[rev-vdW-DF2//r2SCAN+rVV10] α-AlF3(11-20), ligand transfer F* + AlCl(CH3)2 → Cl* + AlF(CH3)2, which hands Cl to a top Al atom (originally bonded to 5 F), 1.39 nm² cell (remark: not checked against measurements): energy of the most strongly bound state found (relative to the separated reactants) = -2.06 eV, reaction energy (from the most strongly bound state found to the separated products) = 2.10 eV
[RPBE//r2SCAN+rVV10] fluorinated anatase TiO2(101), with 10.3 F per nm², ligand transfer F* + AlCl(CH3)2 → CH3* + AlFCl(CH3), which hands CH3 to a top Ti atom (originally bonded to 4 O and 2 F), 1.16 nm² cell (remark: not checked against measurements): energy of the most strongly bound state found (relative to the separated reactants) = 0.17 eV, reaction energy (from the most strongly bound state found to the separated products) = 0.02 eV
[RPBE//r2SCAN+rVV10] LaCl3(10-10), ligand transfer Cl* + Sn(acac)2 → acac* + SnCl(acac), which hands acac to a top La atom (originally bonded to 8 Cl), 1.96 nm² cell (remark: not checked against measurements): energy of the most strongly bound state found (relative to the separated reactants) = -0.45 eV, reaction energy (from the most strongly bound state found to the separated products) = 0.04 eV